| Crystal | Space group | Method | Lowest zone-center optical phonon frequency (negative if imaginary) [cm-1] |
|---|---|---|---|
| Sc2InAl2N5 | No. 166 | GGA-PBEsol | 111.5 |